Bi3YO6 in Ia-3, #206, (111) slab; r2SCAN meta-GGA; surface energy 0.3 J/m2
Zn3CdSb2Te3 in P222_1, #17, (011) slab; r2SCAN+rVV10; surface energy 0.4 J/m2
rock-salt indium nitride in Fm-3m, #225, (210) slab; r2SCAN meta-GGA; surface energy 1.4 J/m2
AgCu2TaTe4 in P-42m, (100) surface; r2SCAN+rVV10; surface energy 0.5 J/m2
ZnTi6N4 in Cmcm, (001) surface; r2SCAN meta-GGA; surface energy 2.2 J/m2
InLi3P2 in Cmce, #64, (110) slab; r2SCAN meta-GGA; surface energy 0.7 J/m2
Ni8Ge3O16As in Pm, #6, (001) slab; r2SCAN meta-GGA; surface energy 1.2 J/m2
ordered K2PdTe0.5SeS0.5 in Pmm2, #25, (011) slab; r2SCAN+rVV10 (remark: may be polar); surface energy 0.5 J/m2
Ag3Mn in P4/mmm, #123, (110) slab; r2SCAN meta-GGA; surface energy 1.1 J/m2
ordered Ge0.5Si0.5 in R-3m, #166, (01-12) slab; r2SCAN meta-GGA; surface energy 1.3 J/m2
Bi5O5ICl4 in P4/ncc, (001) surface; r2SCAN+rVV10; surface energy 0.1 J/m2
Mg2AgB3 in P-3m1, (0001) surface; r2SCAN meta-GGA; surface energy 0.9 J/m2
In3CsSb2Te2 in I-4m2, #119, (001) slab; r2SCAN+rVV10; surface energy 0.3 J/m2
Cr4C3N in P-6m2, (10-10) surface, no spin; r2SCAN meta-GGA; surface energy 3.5 J/m2
MgCs2GeTe4 in Fddd, #70, (001) slab; r2SCAN+rVV10; surface energy 0.2 J/m2
Ni3Hg2O8 in C2/m, #12, (31-1) slab, spin polarization neglected; r2SCAN+U; surface energy 1.1 J/m2
Bi7La9O16Se8 in Amm2, #38, (013) slab; r2SCAN meta-GGA; surface energy 0.7 J/m2
RuI3 (ruthenium(III) iodide) in Pmmn, #59, (001) slab; r2SCAN+rVV10; surface energy 0.2 J/m2
AuCu2Zr3Hf3 in I4mm, #107, (109) slab; r2SCAN meta-GGA; surface energy 1.8 J/m2
ordered W0.5Mo0.5SeS in Pmma, #51, (100) slab; r2SCAN+rVV10; surface energy 0.2 J/m2
ordered K1.5Na0.5MgSiO4 in Pca2_1, #29, (012) slab; r2SCAN+rVV10; surface energy 0.9 J/m2
Sc3SiSe2 in C2/c, (131) surface; r2SCAN meta-GGA; surface energy 0.7 J/m2
Ac5Pb3Ge in P63/mcm, (11-22) surface; r2SCAN meta-GGA; surface energy 0.7 J/m2
InCd6Sb4I3 in R3, #146, (14-50) slab; r2SCAN meta-GGA; surface energy 0.3 J/m2